{"formula": "Sr3Au3Al2", "sg": "Cmcm", "xc": "r2SCAN meta-GGA", "ε_2^inter(0.5 eV)": 70, "ε_2^inter(0.75 eV)": 41, "ε_2^inter(1 eV)": 37, "ε_2^inter(1.25 eV)": 28, "ε_2^inter(1.5 eV)": 25, "ε_2^inter(2 eV)": 14}
{"formula": "orthorhombic ZnAg₃", "sg": "Pmmn, No. 59", "xc": "r2SCAN meta-GGA", "ε_2^inter(0.5 eV)": 24, "ε_2^inter(0.75 eV)": 21, "ε_2^inter(1 eV)": 32, "ε_2^inter(1.25 eV)": 21, "ε_2^inter(1.5 eV)": 11, "ε_2^inter(2 eV)": 3.3}
{"formula": "orthorhombic AlYLaSi", "sg": "Amm2, No. 38", "xc": "r2SCAN meta-GGA", "ε_2^inter(0.5 eV)": 26, "ε_2^inter(0.75 eV)": 22, "ε_2^inter(1 eV)": 21, "ε_2^inter(1.25 eV)": 18, "ε_2^inter(1.5 eV)": 15, "ε_2^inter(2 eV)": 15}
{"formula": "orthorhombic In₂Pt₃Rh", "sg": "Pmc2₁, No. 26", "xc": "r2SCAN meta-GGA", "ε_2^inter(0.5 eV)": 77, "ε_2^inter(0.75 eV)": 58, "ε_2^inter(1 eV)": 52, "ε_2^inter(1.25 eV)": 45, "ε_2^inter(1.5 eV)": 34, "ε_2^inter(2 eV)": 23}
{"formula": "Ca2Pt2Sn", "sg": "C2/c", "xc": "r2SCAN meta-GGA", "ε_2^inter(0.5 eV)": 35, "ε_2^inter(0.75 eV)": 20, "ε_2^inter(1 eV)": 22, "ε_2^inter(1.25 eV)": 17, "ε_2^inter(1.5 eV)": 17, "ε_2^inter(2 eV)": 14}
{"formula": "rhombohedral Zn₃Rh₄Ge", "sg": "R3̄m, No. 166", "xc": "r2SCAN meta-GGA", "ε_2^inter(3 eV)": 12, "ε_2^inter(5 eV)": 4.5}
{"formula": "orthorhombic SnIn₃", "sg": "Immm, No. 71", "xc": "r2SCAN meta-GGA", "ε_2^inter(0.5 eV)": 161, "ε_2^inter(0.75 eV)": 114, "ε_2^inter(1 eV)": 58, "ε_2^inter(1.25 eV)": 35, "ε_2^inter(1.5 eV)": 22, "ε_2^inter(2 eV)": 16}
{"formula": "orthorhombic Zn₂Au₃Ba₂", "sg": "Cmcm, No. 63", "xc": "r2SCAN meta-GGA", "ε_2^inter(3 eV)": 6.0, "ε_2^inter(5 eV)": 5.1}
{"formula": "trigonal AlCo₂Si₂", "sg": "P3̄m1, No. 164", "xc": "r2SCAN meta-GGA", "ε_2^inter(3 eV)": 10, "ε_2^inter(5 eV)": 9.6}
{"formula": "CaZnGe", "sg": "P63/mmc", "xc": "r2SCAN meta-GGA", "ε_2^inter(3 eV)": 10, "ε_2^inter(5 eV)": 7.9}
{"formula": "hexagonal Sn₂Al₃NiCa₃", "sg": "P6̄2m, No. 189", "xc": "r2SCAN meta-GGA", "ε_2^inter(3 eV)": 13, "ε_2^inter(5 eV)": 5.8}
{"formula": "tetragonal AlInSc₂", "sg": "I4/mmm, No. 139", "xc": "r2SCAN meta-GGA", "ε_2^inter(3 eV)": 15, "ε_2^inter(5 eV)": 11}